TiN (100), bare, reaction Mo(MeCp)(CO)2(NO) → Mo(MeCp)(CO)2* + NO* (Mo(MeCp)(CO)2(NO) = dicarbonyl(methylcyclopentadienyl)(nitrosyl)molybdenum), at a gas pressure of 10 Pa, in a 1.16 nm² simulation cell by transition-state theory on r2SCAN+rVV10 (remark: this method missed its lab check on sticking probabilities; a structure isn't fully relaxed; with estimated vibrations) -> log10 A (s⁻¹), reaction from the adsorbed state, 250 °C 13.2, log10 of the forward rate constant from the adsorbed state (s⁻¹) at 250 °C -2.7
CoCl2(10-14), reaction Co(C2H5)* + Cl* → Co vacancy + CoCl(C2H5)(g) at a top Co atom (originally bonded to 5 Cl), 1.49 nm² cell by RPBE//r2SCAN+rVV10 (remark: not checked against measurements; another spin state is close in energy; its electronic state is in doubt) -> E_des of the etch product 0.99 eV
amorphous InGaZnO4 with a low mass density of 5.53 g cm⁻³, In atom (bonded to 5 O; 3.35 Å from the defect) at an O vacancy holding one H (charge -1; as H on metal; the missing O was bonded to 1 In, 1 Ga and 2 Zn; nearest metals Zn at 1.9 Å, Ga at 1.9 Å, In at 2.3 Å, Zn at 2.4 Å and Ga at 3.5 Å) by HSE06 on r2SCAN geometries (remark: such values missed their lab check, which had only other elements; a learned potential made the glass; it may ionize in a larger cell; metals trap two of the electrons, and in HSE06 such forms are almost never as stable as charge +1) -> nuclear quadrupole interaction constant C_Q(¹¹⁵In) -100 MHz
isolated neutral C–Rb atom pair, lowest-energy state found, with respect to the isolated atoms by scalar-relativistic PBE0 (remark: not checked against measurements) -> energy relative to the separated atoms at R = 0.4 Å 933.8 eV, energy relative to the separated atoms at R = 0.45 Å 676.7 eV, energy relative to the separated atoms at R = 0.5 Å 503.1 eV, energy relative to the separated atoms at R = 0.6 Å 297.4 eV, energy relative to the separated atoms at R = 0.7 Å 185.5 eV, energy relative to the separated atoms at R = 0.8 Å 116.1 eV
Al(N(CH3)2)F2* decomposition to Al(N(CH3)2)F* + F* over the Al/Ir-terminated (110) surface of IrAl by harmonic transition-state theory on r2SCAN+rVV10//rev-vdW-DF2 (remark: the same calculation in rev-vdW-DF2 missed its lab check on barriers) -> log10(k_1/s⁻¹), forward step, T = 200 °C 2.5, log10(k_1/s⁻¹), forward step, T = 300 °C 4.4, log10(k_1/s⁻¹), forward step, T = 400 °C 5.7, common logarithm of the rate constant of the back reaction in s⁻¹ per site, at 300 °C and unit coverages 10.9, log10 of the reaction probability per gas-surface collision at 300 °C 0.0
amorphous SiO2 with 4.1 OH per nm², HfCl4 adsorbed on a full inhibitor layer of methanesulfonic acid (bound by MeSO3H + OH* → CH3SO3* + H2O; 3.4 per nm²), less one molecule per cell,, 1.45 nm² cell by r2SCAN+rVV10 (remark: not checked against measurements; one patch of a glass that a learned potential made; the slab has a lower form) -> E_ads of the molecule (negative = bound) -1.24 eV
insertion channel of the gas-phase SiH2 + HfF4 reaction leading to Hf(SiH2F)F3 by transition-state theory with Eckart tunneling on CCSD(T)//ωB97X-D3(BJ) (remark: the same calculation in ωB97M-V missed its lab check on rates; in ωB97M-V at 300 °C it's limited by collisions, so only an upper bound; overstated, as the saddle lies below the reactants; may be far slower at low pressure; its basis overbinds saddles with such heavy atoms, so the barrier is probably too low) -> log10 of the high-pressure-limit rate constant (cm³ molecule⁻¹ s⁻¹) at 100 °C -9.4, log10 of the high-pressure-limit rate constant (cm³ molecule⁻¹ s⁻¹) at 200 °C -9.3, log10 of the high-pressure-limit rate constant (cm³ molecule⁻¹ s⁻¹) at 300 °C -9.3, log10 of the high-pressure-limit rate constant (cm³ molecule⁻¹ s⁻¹) at 400 °C -9.2
amorphous HfO2 with 6.7 OH per nm², reaction O-H* + HfI4 → O-HfI3* + HI at a full inhibitor layer of acetylacetone (enol) (bound by Hacac + OH* → C5H7O2* + H2O; 3.3 per nm²), less one molecule per cell,, 1.19 nm² cell by r2SCAN+rVV10 (remark: not checked against measurements; one patch of a glass that a learned potential made) -> reaction energy before product desorption, relative to the separated reactants -1.65 eV
the aqueous cleavage of the Si-O bond of Si(C3H7)(OH)2-OSiH3 (a cluster model of a low-k film or a silane's monolayer) by water (helped by H3PO4), 3 further explicit waters, etchant at 1 mol/L, associative path by ωB97M-V/SMD//B3LYP-D4 (remark: this method missed its lab check) -> E_el(reactant complex) − E_el(separated reactants) -38.3 kJ mol⁻¹, electronic energy of the Si–O bond-forming first transition state with respect to the separated reactants 8.1 kJ mol⁻¹, E_elec rel. to isolated reactants (INT, adduct) 1.5 kJ mol⁻¹, E_elec of transition state TS2 (Si–O cleavage with 2-fold H transfer) relative to the sum of the isolated reactant energies 28.1 kJ mol⁻¹, electronic energy change from the isolated reactants to the product complex -25.1 kJ mol⁻¹
L12 AuCu3 (space group Pm-3m, cubic) by DFT-PBEsol (remark: not checked against measurements) -> squared free-carrier (Drude) plasma energy 52.2 eV²
amorphous Ga2O3, O atom (bonded to 3 Ga at 1.86 to 1.89 Å) (the 2nd highest in coupling of 3 such), undefected host, quenched structure no. 1 by HSE06 on r2SCAN geometries (remark: such values missed their lab check; a learned potential made the glass) -> oxygen-17 quadrupolar coupling C_Q 6.20 MHz
H_i defect in amorphous In-Zn oxide, cation ratio In:Zn = 2:1, sample #5, 168 atoms by DD-PBE0 + transition-state theory with r2SCAN prefactors (remark: a learned potential made the glass; the activation energy is too high, to judge by measurements) -> log10 of the defect diffusivity in cm²/s, charge +1, 100 °C -19.4, log10 of the defect diffusivity in cm²/s, charge +1, 200 °C -15.5, log10 of the defect diffusivity in cm²/s, charge +1, 300 °C -13.0, log10 of the defect diffusivity in cm²/s, charge +1, 400 °C -11.2
yttrium aluminum nitride YAl3N4 (space group Cm, monoclinic), Mg-for-Al substitution, atomically ordered alloy, substitution at the 2a Wyckoff site, 4 neighbouring N atoms, average site–N distance 1.95 Å by r2SCAN with HSE06 band edges (remark: the host's gap may be too narrow; this method missed its lab check) -> trap level E_t − E_v (+/−) 0.89 eV, trap depth E_c − E_t (+/−) 2.82 eV
anatase TiO2 co-doped with 1 Gd on Ti and 1 F on O sites per 8 formula units, configuration: lowest energy found, stress: zero, space group: Cm, axes: ideal anatase with a ≤ b by DFT-PBEsol (remark: not checked against measurements; the cell is polar, so this may be a frozen ferroelectric's response; includes local shifts around the defects) -> polarization P from ionic displacements and formal charges 5.6 μC/cm²
substitutional As on one Si site 4.6 Å below the Si-terminated NiSi2(111) surface by rev-vdW-DF2 -> Δz of As from the topmost clean-surface atoms (positive outward) -4.59 Å, shift of As from its lattice site 0.03 Å, shortest As–Ni distance 2.42 Å, shortest As–Si distance 2.76 Å, Bader effective charge of As -0.09 e, maximum host-atom displacement Δr_max 0.08 Å
potassium interstitial in amorphous Si2N2O, net charge +1, mean of per-cell minimum-energy sites by DFT (r2SCAN) (remark: this method missed its lab check; a learned potential made the glass; the guest binds to a flaw of the glass in some cells) -> first-neighbour distance of the K atom 2.63 Å
tungsten disilicide (space group I4/mmm, tetragonal), free-standing [001] nanowire (d = 0.77 nm), alternative non-magnetic configuration, one 27-atom W9Si18 unit per period by DFT (r2SCAN) (remark: not checked against measurements; not relaxed again in its lowest spin state; another spin state competes; the k-mesh may miscount a channel; the magnetic state may be spurious) -> Sharvin conductance per unit area for current along the wire axis at room temperature 1.39 ×10¹⁵ S/m²
CH2NH2* → CHNH2* + H* on the N-terminated ε-TaN(10-11) surface by r2SCAN+rVV10//rev-vdW-DF2 (remark: the same calculation in rev-vdW-DF2 missed its lab check) -> activation energy from the adsorbed reactant 0.85 eV
Cu (111), bare, reaction C5H4N* + H2O → pyridine + OH* at a full inhibitor layer of pyridine (bound by pyridine → C5H4N* + ½ H2; 4.7 per nm²), simulation cell cross-section 1.48 nm² by r2SCAN+rVV10 -> Bader charge of the reacting C atom at the transition state 0.23 e, Bader charge of the reacting N atom at the transition state -1.29 e, Bader charge of the reacting O atom at the transition state -1.17 e, Bader charge of the reacting H atom at the transition state 0.49 e
monoclinic (P21/c) Hf0.5Zr0.5O2 with Ce on 6.25% of the cation sites, clamped to the polar phase's (001) plane at +3% biaxial strain, in its own lowest orientation, one quasi-random Hf15Zr15Ce2O64 cell by DFT-PBEsol (remark: not checked against measurements) -> shortest pseudocubic lattice parameter 5.115 Å, length of the middle pseudocubic axis 5.213 Å, longest pseudocubic lattice constant 5.418 Å
amorphous Ga-Zn mixed oxide with a molar Ga-to-Zn ratio of 2:1, O atom (bonded to 3 Zn; 3.12 Å from the defect) at an O vacancy (charge 0; the missing O was bonded to 2 Ga and 2 Zn; nearest metals Ga at 1.4 Å, Ga at 1.6 Å, Zn at 2.1 Å, Zn at 2.6 Å and Ga at 3.4 Å) by LAK on r2SCAN geometries (remark: such values missed their lab check; a learned potential made the glass) -> oxygen-17 quadrupolar coupling C_Q 4.73 MHz
amorphous In-Ga mixed oxide with a molar In-to-Ga ratio of 3:1, Ga atom (bonded to 5 O; to 4 O without the defect; 3.87 Å from the defect) at interstitial H (charge -1; as H on metal; nearest metals In at 1.8 Å, In at 1.9 Å, Ga at 2.8 Å, Ga at 3.0 Å and Ga at 3.7 Å) by HSE06 on r2SCAN geometries (remark: such values missed their lab check; a learned potential made the glass; usually not the lowest form at this charge) -> ⁷¹Ga quadrupole coupling constant (C_Q) -18.2 MHz
amorphous C96H54 (a-C:H, [H] = 36 at.%), one H2O molecule, diffusion bottleneck of a single cell, 24-atom C ring, center 1.65 Å from the nearest atom of the guest-free host, shortest contact d(H–C) = 1.77 Å by r2SCAN+rVV10 (remark: not checked against measurements; the glass is a bond-switching model; for the intact gas, which may also react with the glass) -> overall permeation barrier along the optimal minimum-energy path (MEP) through the glass, referenced to the isolated gas species 0.58 eV, percolation barrier for diffusion through the glass, measured from the deepest site 1.17 eV, ZPVE contribution to the permeation energy barrier 0.10 eV
hydroxylated m-ZrO2(-111) with 4.5 × 10¹⁴ bridging OH/cm², reaction O-[C4H12NSi]* + MoO2Cl2 → O-MoOCl2(O[C4H12NSi])* at a full inhibitor layer of bis(dimethylamino)dimethylsilane (bound by SiMe2(NMe2)2 + H* → SiC4H12N* + C2H7N; 2.3 per nm²), simulation cell cross-section 1.33 nm² by rev-vdW-DF2//r2SCAN+rVV10 (remark: not checked against measurements; the reference layer relaxed to a lower form) -> reaction energy before product desorption, relative to the separated reactants 0.42 eV